When Br8 H2 K1 Os1 (P-1, triclinic) is calculated with r²SCAN+rVV10, the hole effective mass m_h* at 5° from [100] is 1.1 m_e and the effective hole mass along a direction 7 degrees from the crystallographic b axis is 2.9 m_e.
We ran r²SCAN+rVV10 on RuBi4Cl2 (I4/m) and found that its hole eff. mass (c direction) is 1.1 m_e.
We ran r²SCAN+rVV10 on Cl6 Na3 Pr1 (R3, rhombohedral) and found that its effective hole mass parallel to the ab plane is 11 m_e and its hole eff. mass (c direction) is 7.2 m_e.
When orthorhombic perovskite PrGaO3 is calculated with DFT-r2SCAN, the hole eff. mass (c direction) is 2.5 m_e, the m_h* (∥ a) is 2.6 m_e and the effective mass of holes in the b direction is 3.0 m_e.
We ran DFT-r2SCAN on In2 O6 Sr3 (I4/mmm, tetragonal) and found that its effective hole mass parallel to the ab plane is 0.62 m_e.
When Ba3 O6 Po1 (P2_1/c, monoclinic) is calculated with DFT-r2SCAN, the effective mass of holes in the b direction is 4.0 m_e, the m_h* (10° from c*) is 5.8 m_e and the hole effective mass m_h* at 10° from [100] is 8.1 m_e.
We ran DFT-r2SCAN on Cl2 Cs2 N2 O6 Pb1 (I4_1/amd, tetragonal) and found that its effective hole mass parallel to the ab plane is 0.28 m_e.
When marcasite LiO2 is calculated with DFT-r2SCAN, the effective mass of holes in the b direction is 1.3 m_e, the m_h* (∥ a) is 3.8 m_e and the hole eff. mass (c direction) is 5.6 m_e.
When Ba3 Ir1 La1 O6 (R-3c, rhombohedral) is calculated with DFT-r2SCAN, the effective hole mass parallel to the ab plane is 4.4 m_e and the hole eff. mass (c direction) is 3.4 m_e.
When Cr1 La1 O6 Sn1 Sr1 (Pc, monoclinic) is calculated with r²SCAN+U, the effective mass of holes in the b direction is 3.3 m_e, the hole effective mass m_h* at 3° from [100] is 3.4 m_e and the m_h* (3° from c*) is 4.9 m_e.
When C10H8Cl2I2N2Pt (C2/c, monoclinic) is calculated with r²SCAN+rVV10, the effective mass of holes in the b direction is 7.4 m_e.
We ran DFT-r2SCAN on C2 F5 La1 N4 Sr3 (Cm, monoclinic) and found that its hole effective mass m_h* at 19° from [100] is 2.8 m_e, its m_h* (19° from c*) is 3.3 m_e and its effective mass of holes in the b direction is 5.8 m_e.
When Na1 O2 S1 (P2/c, monoclinic) is calculated with DFT-r2SCAN, the hole mass along an axis tilted 3° from [101] is 1.7 m_e, the effective mass of holes in the b direction is 5.3 m_e and the hole mass along an axis tilted 5° from [10−1] is 9.1 m_e.
We ran DFT-r2SCAN on Na6BeO4 (P63mc) and found that its effective hole mass parallel to the ab plane is 22 m_e and its hole eff. mass (c direction) is 14 m_e.
We ran r²SCAN+rVV10 on Br1 I2 Rb3 (Immm, orthorhombic) and found that its m_h* (∥ a) is 1.5 m_e, its effective mass of holes in the b direction is 3.0 m_e and its hole eff. mass (c direction) is 4.5 m_e.
When Br8 Ca3 Rb2 (C2/m, monoclinic) is calculated with r²SCAN+rVV10, the effective mass of holes in the b direction is 3.3 m_e and the hole eff. mass (c direction) is 9.0 m_e.
We ran r²SCAN+U on LiTaMo2O6 (R3) and found that its effective hole mass parallel to the ab plane is 9.0 m_e and its hole eff. mass (c direction) is 42 m_e.
We ran DFT-r2SCAN on Cs1 Ga1 H3 (P-1, triclinic) and found that its m_h* (18° from c*) is 1.1 m_e, its effective hole mass along a direction 9 degrees from the crystallographic b axis is 5.4 m_e and its valence-band hole effective mass at an angle of 10° to the reciprocal axis a* is 9.4 m_e.
We ran r²SCAN+rVV10 on Ag2 S1 Se2 Te1 (Cc, monoclinic) and found that its effective mass of holes in the b direction is 0.30 m_e, its hole mass along an axis tilted 13° from [101] is 0.94 m_e and its hole mass along an axis tilted 9° from [10−1] is 1.3 m_e.
When As2 Ca1 In2 (R-3m, rhombohedral) is calculated with r²SCAN+rVV10, the effective hole mass parallel to the ab plane is 0.72 m_e and the hole eff. mass (c direction) is 0.048 m_e.
We ran DFT-r2SCAN on As1 Cd1 H1 Sr1 (P6_3mc, hexagonal) and found that its effective hole mass parallel to the ab plane is 0.59 m_e and its hole eff. mass (c direction) is 1.1 m_e.
We ran DFT-r2SCAN on Ag3 In1 O8 P2 (C2/m, monoclinic) and found that its m_h* (38° from c*) is 2.3 m_e, its hole effective mass m_h* at 38° from [100] is 5.5 m_e and its effective mass of holes in the b direction is 6.7 m_e.
When C9H3Co2FO6 (C2/c) is calculated with r²SCAN+rVV10, the hole eff. mass (c direction) is 8.2 m_e.
We ran DFT-r2SCAN on Gd2NF3 (C2/m) and found that its effective mass of holes in the b direction is 0.91 m_e and its hole eff. mass (c direction) is 14 m_e.
We ran DFT-r2SCAN on F6 Pd1 Sr1 (R-3, rhombohedral) and found that its effective hole mass parallel to the ab plane is 5.2 m_e and its hole eff. mass (c direction) is 12 m_e.
We ran DFT-r2SCAN on Al3 H12 Li1 Mg1 (P2_1/c, monoclinic) and found that its valence-band hole effective mass at an angle of 11° to the reciprocal axis a* is 3.4 m_e, its effective mass of holes in the b direction is 7.8 m_e and its hole effective mass at 11° from the c axis is 9.1 m_e.
We ran r²SCAN+rVV10 on Al1 Cs1 P2 S5 Se2 (C2, monoclinic) and found that its hole mass along an axis tilted 2° from [101] is 0.57 m_e, its effective mass of holes in the b direction is 0.85 m_e and its hole mass along an axis tilted 17° from [10−1] is 6.9 m_e.
When Br6 K5 Na1 (C2/m, monoclinic) is calculated with r²SCAN+rVV10, the hole mass along an axis tilted 2° from [101] is 2.9 m_e, the effective mass of holes in the b direction is 3.2 m_e and the hole mass along an axis tilted 2° from [10−1] is 3.2 m_e.
When Cu1 Sb1 Se4 Zn2 (I-42m, tetragonal) is calculated with r²SCAN+rVV10, the effective hole mass parallel to the ab plane is 0.65 m_e and the hole eff. mass (c direction) is 0.93 m_e.
When Al1 Ba3 N3 (P6_3/m, hexagonal) is calculated with DFT-r2SCAN, the effective hole mass parallel to the ab plane is 19 m_e and the hole eff. mass (c direction) is 0.61 m_e.
When K2 Li2 S1 Se1 (P4mm, tetragonal) is calculated with DFT-r2SCAN, the effective hole mass parallel to the ab plane is 1.0 m_e and the hole eff. mass (c direction) is 44 m_e.
When BaGaAlO4 (C2) is calculated with DFT-r2SCAN, the hole effective mass m_h* at 17° from [100] is 1.9 m_e, the m_h* (17° from c*) is 3.9 m_e and the effective mass of holes in the b direction is 12 m_e.